{"formula": "TaIrNiZn", "sg": "I-4m2", "case": "Pt-on-Ir substitution, site fraction 1/8", "xc": "MACE-MPA-0 (machine-learned potential)", "energy of substitution [eV]": -0.1}
{"formula": "La2Zn2AsSbO2", "sg": "P4mm", "case": "Al-on-Zn substitution, site fraction 1/8", "xc": "PET-OMAD-S (machine-learned potential)", "energy of substitution [eV]": 0.2}
{"formula": "SiSn", "sg": "C2", "case": "Bi-on-Sn substitution (site 3 of 5), site fraction 1/15", "xc": "SevenNet-l3i5 (machine-learned potential)", "energy of substitution [eV]": 0.5}
{"formula": "BaTlAs", "sg": "P3m1", "case": "Pt substituting for Tl, 1 in 9", "xc": "SevenNet-l3i5 (machine-learned potential)", "energy of substitution [eV]": -0.9}
{"formula": "ZrRh3Zn2", "sg": "P-3m1", "case": "vanadium-on-Zr substitution, site fraction 1/6", "xc": "r2SCAN", "energy of substitution [eV]": 1.2}
{"formula": "YGaAl2", "sg": "P4/mmm", "case": "In substituting for Al, 1 in 16", "xc": "PET-MAD-S 1.6 (machine-learned potential)", "energy of substitution [eV]": 0.0}
{"formula": "Zr5Te4", "sg": "I4/m", "case": "Hf substituting for Zr (7-fold site), 1 in 15", "xc": "PET-MAD-S 1.6 (machine-learned potential)", "energy of substitution [eV]": 0.5}
{"formula": "Rb2Ba3Cu2Sb2S10", "sg": "P-1", "case": "Cl-on-S substitution (next to 1 Sb), site fraction 1/20", "xc": "LDA", "remark": "doubtful: it includes the strain energy of another functional's geometry", "energy of substitution [eV]": -1.0}
{"formula": "dimagnesium silicate", "sg": "Cmc21", "case": "W-on-Si substitution, site fraction 1/10", "xc": "r2SCAN", "remark": "doubtful: the run may have ended in a false, metastable or unconverged electronic or spin state", "energy of substitution [eV]": 3.7}
{"formula": "stannite copper cadmium tin sulphide", "sg": "I-42m", "case": "Bi-on-Cu substitution, site fraction 1/8", "xc": "r2SCAN+SOC", "remark": "doubtful: it includes the strain energy of another functional's geometry", "energy of substitution [eV]": 2.6}
{"formula": "scandium monotelluride", "sg": "P63/mmc", "case": "Na-on-Sc substitution, site fraction 1/16", "xc": "BEEF-vdW", "remark": "doubtful: it includes the strain energy of another functional's geometry", "energy of substitution [eV]": -0.2}
{"formula": "In3Al3PAs5", "sg": "Pm", "case": "Si-on-As substitution (site 3 of 5), site fraction 1/10", "xc": "MACE-MPA-0+D3(BJ) (machine-learned potential)", "energy of substitution [eV]": 1.3}
{"formula": "ZrTa2Pt2Se10", "sg": "P3m1", "case": "Sb-on-Pt substitution (site 2 of 2), site fraction 1/6", "xc": "r2SCAN+D3(BJ)-ATM+SOC", "remark": "doubtful: it includes the strain energy of another functional's geometry", "energy of substitution [eV]": 1.0}
{"formula": "MoCoNi2Si5", "sg": "I-4m2", "case": "Ti-on-Mo substitution, site fraction 1/5", "xc": "rev-vdW-DF2", "remark": "doubtful: it includes the strain energy of another functional's geometry", "energy of substitution [eV]": -1.8}
{"formula": "In6Al2P5As3", "sg": "P1", "case": "Si substituting for Al (next to 2 As and 2 P), 1 in 4", "xc": "PBEsol", "remark": "doubtful", "energy of substitution [eV]": 1.5}
{"formula": "LiVN2", "sg": "I-42d", "case": "Zn substituting for Li, 1 in 8", "xc": "HSE06", "energy of substitution [eV]": 1.3}
{"formula": "WMoAl10", "sg": "P312", "case": "Cd-on-Al substitution (site 1 of 5), site fraction 1/30", "xc": "PBEsol", "energy of substitution [eV]": 1.3}
{"formula": "magnesium chromite", "sg": "I41/amd", "case": "Pt-on-Cr substitution, site fraction 1/8", "xc": "PBEsol", "energy of substitution [eV]": 5.3}
{"formula": "MgZnSe2", "sg": "P3m1", "case": "P-on-Se substitution (next to 1 Mg and 3 Zn), site fraction 1/18", "xc": "PBEsol", "energy of substitution [eV]": 2.3}
{"formula": "kesterite-type Cu2ZnGeTe4", "case": "In-on-Cu substitution (site 1 of 2), site fraction 1/10", "xc": "HSE06", "remark": "doubtful: it includes the strain energy of another functional's geometry", "energy of substitution [eV]": 1.1}
{"formula": "L12 FePd3", "case": "vanadium-on-Fe substitution, site fraction 1/8", "xc": "PBEsol", "energy of substitution [eV]": -0.7}
{"formula": "SrTiIr", "sg": "P4/nmm", "case": "Mo-on-Ti substitution, site fraction 1/8", "xc": "r2SCAN", "energy of substitution [eV]": 1.5}
{"formula": "CaCo6As4", "sg": "P-6m2", "case": "Ir-on-Co substitution (11-fold site), site fraction 1/18", "xc": "MACE-MPA-0 (machine-learned potential)", "energy of substitution [eV]": 0.1}
{"formula": "post-titanite CaGe2O5", "case": "C-on-O substitution (site 3 of 4), site fraction 1/20", "xc": "PBEsol", "energy of substitution [eV]": 7.0}